First-principles data

Li2Fe4O3F8 (P-1, No. 2) by HSE06 → theoretical band gap 3.71 eV
C4H12N2O10P2V2 (P21/c, No. 14) by HSE06 → theoretical band gap 3.94 eV
tetragonal rutile tin dioxide by r2SCAN shifted to the HSE06 gap → refractive index at long wavelengths 1.94, electronic permittivity 3.75, refractive index at 589 nm 1.98, birefringence at long wavelengths 0.079, birefringence at 589 nm 0.074, Abbe number 31 [measured: refractive index = 2.006 (rutile), electronic permittivity = 4 (rutile, directional average), size of the birefringence = 0.096 (cassiterite (tetragonal))]
CaBi4S7 (Cm, No. 8) by r2SCAN+rVV10 → electrons per atom (filled shells, Bi 6s) 2.0, band centre from the valence band top (filled shells, Bi 6s) -10.09 eV, electrons per atom (filled shells, Bi 6p) 2.2, electrons per atom (filled shells, S 3p) 4.8, band centre from the valence band top (filled shells, S 3p) -2.28 eV